otherwise H-covered Si(001) with a (2×1) reconstruction, reaction Ge2H6(g) → GeH3* + GeH3* (dissociative adsorption) at the two atoms of one dimer (bare Si and bare Si), in-plane supercell area 2.36 nm² by r2SCAN+rVV10 (remark: not checked against measurements) → pre-reaction adsorption energy, negative when bound -0.52 eV, overall reaction energy, from the separated reactants to the product -2.68 eV